monoclinic GaAl3B2As4P2 [No. 8] by HSE03 (remark: doubtful: it includes the strain energy of another functional's geometry) → ΔH_mix relative to GaAl3B2P6 (Cm) and GaAl3B2As6 (Cm) 6.133 meV per atom